Compound  Space group  System  Functional  Remark  Result
AuLa4NaO8  Cmmm  -  r²SCAN  -  Au NQCC (absolute value) 369 MHz; highest ν_NQR(Au) 185 MHz
Hf2BiBa3O9  P-3m1  -  r²SCAN  -  hafnium 5d occupation number per atom 1.8; Hf 5d-band center vs. VBM (occupied states) -4.15 eV; oxygen 2p occupation number per atom 5.1; O 2p-band center vs. VBM (occupied states) -3.15 eV
NpSr2S4  Pbam  -  r2SCAN+rVV10  -  theoretical electronic band gap 1.25 eV
ordered Hg0.5Cd0.5O  C2/m  oxygen-site chlorine, at the chemical potentials of the host's decomposition phases  r2SCAN with HSE06 band edges  further charges may be stable; The perfect crystal gains by a distortion that a defect or a carrier set off in another calculation, so it is probably unstable at 0 K, and these numbers are for the undistorted form  formation energy (charge +1, Fermi level at VBM) 0.06 eV
Si0.875Sn0.125/Si0.5625Ge0.4375 on Ge(001)  -  -  HSE06+SOC  the electron barrier from the first layer into the second missed its lab check  barrier height for electrons going from Si0.875Sn0.125 to Si0.5625Ge0.4375 0.073 eV; barrier height for holes going from Si0.875Sn0.125 to Si0.5625Ge0.4375 -0.157 eV; theoretical band gap E_g of Si0.875Sn0.125 0.733 eV
WBaO4  P21/c  p-type transport  HSE06+SOC  The holes are so heavy that they may hop rather than move in bands, which the calculation assumes  maximum power factor divided by relaxation time at 600 K 5.1 ×10¹⁰ W/(m K² s); maximum power factor divided by relaxation time at 900 K 5.3 ×10¹⁰ W/(m K² s)
Hf3N4  C2/m  hafnium-site cobalt, Wyckoff position 4i (0.23, 0, 0.73), at the chemical potential limit that most favours the defect  r2SCAN with HSE06 band edges  further charges may be stable  formation energy (charge +3, Fermi level at VBM) 2.18 eV
Sr6PN2  R-3  -  r2SCAN+rVV10  -  phosphorus 3p occupation number per atom 4.9; P 3p-band center vs. VBM (occupied states) -1.86 eV; nitrogen 2p occupation number per atom 4.8; N 2p-band center vs. VBM (occupied states) -1.89 eV
VMn2Tl2Se4  C2/m  -  r2SCAN+SOC  -  manganese orbital moment m_orb for the [0.09 0 1] spin direction 0.022 Bohr magnetons; orbital magnetic moment of manganese with spins along the b axis 0.023 Bohr magnetons
AlEu2H7  C2/c  -  r2SCAN+U  -  Curie temp. 17 K; T_ord (mean field) 24 K; Curie-Weiss temperature θ_CW 23 K; spin wave (SW) bandwidth W_SW 3.0 meV; magnon stiffness 5.3 meV Å²; exchange stiffness coefficient 0.27 pJ/m
NiCoBaGe2  I-4m2  -  r2SCAN+SOC  -  MAE density 0.087 MJ/m³; E_MCA 0.055 meV per magnetic atom
Bi4Ba8O17  P1  -  r2SCAN+SOC  The undoped crystal's own electrons and holes change the coefficient by 10 μV/K or more up to 10¹⁸ per cm³ at 900 K, and the second set's often at heavier doping and lower temperature too. Those values hang on the gap, and on giving electrons and holes the same relaxation time. r2SCAN usually makes a gap too narrow. HSE06 gives these bands a gap of 1.60 eV  thermoelectric power of the undoped crystal at 900 K with density-of-states scattering -4 μV/K
rock-salt SrO  -  oxygen-site fluorine  r2SCAN with HSE06 band edges  further charges may be stable  trap level E_t − E_v (0/1+) 4.77 eV
delta-BiB3O6  -  p-type transport  r2SCAN+SOC  -  Seebeck coefficient α for a doping density of 1e+18/cm³ at room temperature 698 μV/K; Seebeck coefficient α for a doping density of 1e+19/cm³ at room temperature 500 μV/K; Seebeck coefficient α for a doping density of 1e+20/cm³ at room temperature 304 μV/K; Seebeck coefficient α for a doping density of 1e+21/cm³ at room temperature 136 μV/K
MoSi2(110) contact to ML BiOBr  -  -  r2SCAN+rVV10 with HSE06 band edges  this method failed a lab check: a barrier's change between two contacts, against spectra  Schottky barrier height for electrons -0.679 eV
Ca6ON2F3  C2/m  -  r²SCAN  -  V/N 15.7 Å³/atom
PtRhMoV  Pmmm  -  r²SCAN  -  molybdenum electric field gradient (EFG) asymmetry parameter 0.86
CuInMo2O8  C2/c  -  r²SCAN  -  effective mass of the hole polaron 3.9 m₀
PtCe  Cmcm  -  r²SCAN  -  Fermi-level DOS projected onto Ce 5d orbitals (per eV per Ce atom) 0.86; Fermi-level DOS projected onto Ce 4f orbitals (per eV per Ce atom) 2.37; Fermi-level DOS projected onto Pt 5d orbitals (per eV per Pt atom) 0.12
SnMoTi  I4/mmm  -  r²SCAN  -  elastic modulus c44 42.5 GPa
BaInCr2O8  P-3  -  HSE  -  theoretical electronic band gap 0.51 eV
C16H17N3O4  P-1  H vacancy, site 2i at 0.19 0.44 0.7  DD-RSH-CAM  -  trap level E_t − E_v (0/1+) 1.50 eV; trap depth E_c − E_t (0/1+) 2.40 eV
In3PtNi2Mg3  P-62m  -  r²SCAN  -  principal component of the electric field gradient at the platinum site 11.5 ×10²¹ V/m²; platinum electric field gradient (EFG) asymmetry parameter 0.00
Al2IrNiMn4  P-4m2  -  r2SCAN+SOC  -  MAE density -2.30 MJ/m³; E_MCA -0.38 meV per magnetic atom
SrRhF6  P-1  -  r²SCAN  -  avg. Bader charge (Sr) 1.78 e; avg. Bader charge (Rh) 2.02 e; avg. Bader charge (F) -0.63 e
AuPd5Mg2  Pbam  -  r²SCAN  -  principal component of the electric field gradient at the gold site -13.7 ×10²¹ V/m²; gold electric field gradient (EFG) asymmetry parameter 0.18
Sc2C(0001) (P-3m1) on GeTe(11-20) (R3m)  -  -  r2SCAN+rVV10 with HSE06 band edges  this method failed a lab check: a barrier's change between two metals on one substrate  Schottky barrier height for electrons 0.07 eV; Schottky barrier height for holes 0.54 eV
Au2SrTe2  I41/amd  -  r2SCAN+rVV10  -  Au NQCC (absolute value) 549 MHz; highest ν_NQR(Au) 276 MHz
ScPdSb(110) (F-43m) with a Zr3GeO8(101) (I-42m) overlayer  -  -  r2SCAN+rVV10 with HSE06 band edges  -  barrier height for holes going from Zr3GeO8 to ScPdSb -4.15 eV; barrier height for electrons going from ScPdSb to Zr3GeO8 1.16 eV
I-42m Cu2CdSiTe4(110) on R3m GeTe(11-20)  -  -  r2SCAN+rVV10 with HSE06 band edges  this method missed its lab check  barrier height for holes going from Cu2CdSiTe4 to GeTe -0.68 eV; barrier height for electrons going from GeTe to Cu2CdSiTe4 -0.14 eV
LiCr3Cl8  R-3m  -  HSE  -  theoretical electronic band gap 0.19 eV
BiFr2F6  P-3m1  -  r²SCAN  -  m_e* 7.30 m₀